HSE06 predicts that a (11-20)-oriented surface of Al2TaTi3C2 in P3m1, no. 156 (6.1 Å film) has a theoretical VBM–CBM gap of 0.0 eV.